First-principles data

We ran rev-vdW-DF2 on the band of the antisymmetric C-H stretch of CH3 bonded to C (2 modes per cell) at the reacting site before the step O-Hf(NEtMe)(OH)2* + H2O → O-Hf(OH)3* + HNEtMe (earlier: Hf(NEtMe)4 binds at O-H and loses NEtMe as HNEtMe, then H2O replaces the grafted group's NEtMe with OH, releasing HNEtMe (twice)) on (101)-oriented alpha-cristobalite SiO2 with 4.9 Q3 Si-OH surface sites per nm² (cell area 1.6 nm²) and found that its d_avg of the bonds involved in the stretching mode is 1.102 Å.